[SCAN] BiAlSc2O6 (R3, no. 146): V/N = 11.5 Å3/atom